First-principles data

| crystal | symmetry | functional | result |
|---|---|---|---|
| Ca-Ga-Al compound Ca₂Ga₃Al | Cm | DFT (r2SCAN) | reflectance (450 nm) 63 %; reflectance (550 nm) 58 %; reflectance (633 nm) 55 %; reflectance (650 nm) 55 % |
| Ir2Al8Ge | C2/m | DFT (r2SCAN) | unscreened plasma energy of free electrons 4.18 eV; least unscreened plasma energy over polarisations 3.78 eV; lowest plasmon 18.55 eV; sunlight absorbed by an opaque piece 45 %; daylight through a 10 nm film 14 %; width of hyperbolic range 0.00 eV |
| NpPuO5 | C2/c | r2SCAN shifted to the HSE06 gap | computed onset above band gap 0.11 eV; onset of direct absorption at 10 per μm 2.73 eV; direct absorption at 589 nm 0.00 per μm; efficiency of an ideal solar cell 0.5 μm thick by direct absorption 12.8 % |
| terbium ruthenium germanide TbRu₂Ge₂ | I4/mmm | DFT (r2SCAN) | states at the Fermi level 0.44 per eV per atom |